Computed values

ordered In0.5Al0.5N in R3m, under 1 GPa
functional: HSE06@PBE
calculated direct band gap: 1.923 eV
lab value: In0.5Al0.5N (alloy, wurtzite, P63mc): optical gap = 2.56 eV (film, sputtered on sapphire, degenerate n-type 10^20-10^21 cm-3, Burstein-Moss shifted)

GeSSe in P1
functional: r2SCAN
hole effective mass (harmonic mean over directions): 0.479 mₑ

TiCoPt3Si10 in R3m
functional: PET-OMat-S (machine-learned potential)
ΔE_f: -0.38 eV per atom

BaZrO3 in P4mm, at 8 GPa
functional: PBEsol
remark: doubtful
lowest zone-center optical phonon frequency (negative if imaginary): 120.7 1/cm

Mg3CdZn2O6 in Cm, -3% uniaxial strain along [010]
functional: MACE-MPA-0 (machine-learned potential)
strain-induced change in total energy: 4.276 meV atom⁻¹
uniaxial stress σ (positive in tension): -3.597 GPa

AgAlB4C4 in P2/m, -0.5% uniaxial strain along [001]
functional: PBE
largest C–ligand distance in the first coordination shell: 1.644 angstrom
mean ε_trans: 0.112 %

CuAu-ordered In0.5Ga0.5P
functional: r2SCAN
θ_D from the mean sound velocity: 363.6 K

β-trisilicon tetranitride, (0001) biaxial strain, ε = -1.6%
functional: GFN1-xTB (tight binding)
strain-induced change in total energy: 7.516 meV atom⁻¹
mean biaxial stress (tension positive): -6.731 GPa